DFT results

| compound | symmetry | system | functional | remark | result |
|---|---|---|---|---|---|
| zinc-blende GeSi | F-43m | Hf on Si's site, in the growth that favours it most, with chemical potentials relative to the elements of -1.72 eV for Hf and 0 eV for Si | r2SCAN with HSE06 band edges | the defect may not keep this charge in a larger cell; not checked against measurements | defect formation energy of the +2 charge state for EF at the valence band edge 4.12 eV; defect formation energy of the -2 charge state for EF at the valence band edge 6.77 eV |
| regular silicon–oxygen bond near the interface of amorphous SiO2 deposited on amorphous InGaZnO4 (model 2) | - | 0.8 Å into the amorphous SiO2 from interface 2, total charge 0, reaction: Si-O + H2 → Si-H + H-O | RPBE | one path at one site in one model; not checked against measurements | energy change from the isolated neutral site and gaseous H2 to the initial state 0.63 eV; ΔEFS vs. neutral site + H2(g) 1.57 eV |
| the gas-phase ion-pair formation e⁻ + FeCl(CO)2 → FeCl(CO)⁻ + CO⁺ + e⁻ | - | - | r2SCAN-D4//ωB97X-D3(BJ) | not checked against measurements; a ground state's spin is unsure | thermodynamic threshold energy at 0 K 13.43 eV |
| N site occupied by O in a stack of amorphous ZrO2 between two TiN(001) contacts | - | site in the electrode's interface layer (interface 1), CN(Ti) = 5, 8.6×10¹³ cm⁻² | r²SCAN | one site in one model; the oxide holds a little charge at the Fermi level; only its sign was checked against measurements | electron barrier shift (positive for an increase in effective work function) -0.04 eV |
| interstitial O in a non-crystalline In-Ga-Zn mixed oxide (In:Ga:Zn = 3:2:1 by moles of metal) | - | at a site where it rests at charge 0 as a peroxide ion, with O bonded to Ga at 1.97 Å, Ga at 2.02 Å, Zn at 2.15 Å, and O bonded to In at 2.18 Å, Zn at 2.24 Å | r²SCAN | a learned potential made the glass; not checked against measurements, and a related check on crystals missed; a single hole may be bound too weakly; one site in one model | (−/0) acceptor level below the conduction band 0.32 eV; (2−/−) double acceptor level below the conduction band 0.57 eV; (−/0) acceptor level above the valence band 1.01 eV; (2−/−) double acceptor level above the valence band 0.76 eV |
| adsorbate-free In2O3(111) (bixbyite) | - | reaction InCl3(THF)2* + 3 H* (on O) → In vacancy holding 3 H + InCl3(THF)2(g) at a top In atom (originally bonded to 5 O), periodic surface cell, 1.78 nm² in area | HSE06-D3(BJ)//r2SCAN+rVV10 | not checked against measurements; a state may be metastable | desorption energy of the volatile etch product 2.66 eV |
| single gas-phase pair of neutral H and V atoms | - | lowest potential curve found, separated-atom asymptote set to zero | scalar-relativistic PBE0 | not checked against measurements | interaction energy ΔE_int at 1.2 Å -0.255 eV; interaction energy ΔE_int at 1.3 Å -1.306 eV |
| an intermediate of the gas-phase ligand exchange ScBr3 + AlI3 → ScBr2I + AlBrI2 | - | singlet, with both the old and the new bonds | ωB97M-V//ωB97X-D3(BJ) | not checked against measurements | ΔH(298 K) relative to separated reactants -144.3 kJ mol⁻¹ |